Calculated properties

BP in F-43m, Ca on B's site at the coherent twin boundary on (111), a rotation twin, charge -1, relative to its site in the bulk on the polar fault's lower-energy side
functional: HSE06 on r²SCAN geometries (VASP)
remark: not checked against measurements; uncertain by about 0.005 eV from the potential step across the fault
site energy (1.0 Å from the fault's middle towards the anion face, in hexagonal stacking): -0.038 eV
site energy (1.6 Å from the fault's middle towards the cation face, in cubic stacking): -0.493 eV

BAs in F4̄3m, O_As at the (111) CTB, rotation twin, charge state +1, relative to the same bulk site on the lower-energy side of the polar boundary
functional: PBEsol on rescaled r²SCAN geometries (VASP)
remark: not checked against measurements; uncertain by about 0.005 eV from the potential step across the fault
site energy (1.1 Å from the fault's middle towards the cation face, in hexagonal stacking): -0.004 eV
site energy (1.7 Å from the fault's middle towards the anion face, in cubic stacking): 0.058 eV